First-principles data

According to ωB97M-V/SMD//B3LYP-D4, HF attack on a ScF2(H2O)-OSc(OH)2(H2O) cluster representing Sc2O3 with Sc–O bond rupture in aqueous medium (3 additional explicit waters, etchant concentration 1 mol/L, via initial coordination of the entering group to the metal) (remark: this method missed its lab check; in ωB97M-V/SMD it lies below a neighboring minimum, so is no barrier from that side; includes the metal's uptake of water; the metal may hold too few waters; forms with a further bridge, which can be much lower, were left out) has a Gibbs energy of the second transition state relative to the separated reactants (Sc-O breaks, 25 °C) of -74.4 kJ/mol.

At the LC-ωPBE-D3(BJ)/SMD//B3LYP-D4 level, Si–O bond cleavage in the silicon oxynitride cluster model Si(NHSiH3)2(OH)-OSiH3 by HF in aqueous solution (3 added explicit waters, c(etchant) = 1 mol/L, along the associative path) (remark: this method missed its lab check; in ωB97M-V/SMD it lies below a neighboring minimum, so is no barrier from that side) shows a Gibbs energy of the second transition state relative to the separated reactants (H transfer, 25 °C) of 41.0 kJ/mol.

At the ωB97M-V/C-PCM//B3LYP-D4 level, aqueous Ge-O scission with the HF/H3O⁺ pair as the etchant (GeCl2(OH)-OGeH3 cluster for GeO2) (reactants plus 3 explicit H2O, preformed etchant complex conc. 1 M, associative mechanism) (remark: this method missed its lab check; in ωB97M-V/SMD it lies below a neighboring minimum, so is no barrier from that side) shows a Gibbs energy of the second transition state relative to the separated reactants (H transfer, 25 °C) of 44.2 kJ/mol.

According to ωB97M-V/C-PCM//B3LYP-D4, the H3PO4-assisted attack of water on Si(OH)3-OZr(OH)3 (a cluster representing zirconium silicate) that breaks the Si–O bond in aqueous solution (3 added explicit waters, c(etchant) = 1 mol/L, along the associative path) (remark: this method missed its lab check; in ωB97M-V/SMD it lies below a neighboring minimum, so is no barrier from that side; includes the metal's uptake of water; the metal may hold too few waters; forms with a further bridge, which can be much lower, were left out) has a Gibbs energy of the second transition state relative to the separated reactants (H transfer, 25 °C) of -5.5 kJ/mol.